{"formula": "hydroxyl-covered (0001) face of alpha-Al2O3 bearing 15.3 bridged OH groups per square nanometre", "case": "B atom (in BCl; bonded to Cl, and to 3 O of the surface) of the adsorbed product of the step O-H* + O-BCl2* → (O)2BCl* + HCl (earlier: BCl3 binds at O-H and loses Cl as HCl), coverage 0.73 per nm²", "xc": "r²SCAN+rVV10", "remark": "the product may have lower forms", "bond length B-Cl [Å]": 1.97, "shortest bond length B-O (to the surface) [Å]": 1.41, "longest bond length B-O (to the surface) [Å]": 1.67, "height above the adsorbate-free surface's top heavy atom [Å]": 0.3}